| Compound | Space group | System | Method | Remark | Result |
|---|---|---|---|---|---|
| GeSb2Se2Te2 | R3m | neutral Ge monovacancy, supercell size: 28 atoms | rev-vdW-DF2 | - | average outward relaxation of the first-neighbor shell around the defect -0.050 Å; largest host-atom relaxation distance 0.192 Å |
| L12 AgAu3 | Pm-3m | - | PW91 | - | cell volume per atom 18.2 Å3/atom |
| Fe3Ni4 | R-3m | - | PBEsol | - | formation energy 0.00 eV/atom |
| CsNC | Amm2 | (010) facet, 14.4 Å thick film | r²SCAN | - | valence band maximum below the vacuum level 6.00 eV |
| PtAu | R-3m | (10-10) facet, 4.9 Å thick film | PBE | - | vacuum work function 5.65 eV |
| TiMo3Fe8 | P3m1 | - | PBEsol | doubtful: it includes the strain energy of another functional's geometry | formation energy -0.03 eV/atom |
| Mg2Sc | P63/mmc | (10-10) surface, 11.1 Å film | r²SCAN | - | near-Fermi-level density of states (DOS, window half-width ≈ 0.2 eV) 1.124 states/eV per atom |
| Cd2MgZn7Te10 | Pm | - | PBEsol | - | ρ_calc 5.547 g/cm3; average nearest-neighbor distance 2.648 Å; lattice constant a 7.572 Å; b-axis length 4.378 Å; lattice parameter c 18.08 Å; conventional unit cell angle β 98.02 degrees |